Computed values

Task: estimate the r2SCAN+D3(BJ) result for the ordered Cd₀.₂₅Zn₀.₇₅O(112̄0) surface (space group P3m1, trigonal) (slab thickness = 5.0 Å).
Answer: ionisation energy 6.07 eV

Task: estimate the DFT-PBE result for the TaLaSr₂As₄(100) surface (space group C2/m, monoclinic) (slab thickness = 21.4 Å).
Answer: vacuum work function 1.79 eV

Task: estimate the SevenNet-0 (machine-learned potential) result for substitutional arsenic on the tellurium site (site 4 of 4) in Sc₄GeTe₇ (space group P3̄m1, trigonal) (1 out of 21) (remark: doubtful: it includes the strain energy of another functional's geometry).
Answer: energy of substitution 0.49 eV

Task: estimate the r2SCAN+D3(BJ) result for MoWTe₂SSe (space group P1, triclinic).
Answer: a-axis length 3.379 Å, cell length b 5.818 Å and lattice parameter c 14.19 Å